DFT results

crystal; symmetry; system; method; remark; surface energy [J/m2]
(100) Pd2La2Te surface; No. 127; d_slab = 7.8 Å; mBEEF; doubtful: it includes the strain energy of another functional's geometry; 0.88
(110) CuPt surface; No. 26; d_slab = 7.9 Å; HSE06; doubtful: it includes the strain energy of another functional's geometry; 1.84
CsTlO2; R-3m; (11-20) surface, 7.1 Å film; HSE06; -; 0.06
Ti7Mn2; C2/m; (001) surface, 17.9 Å film; r²SCAN; -; 1.95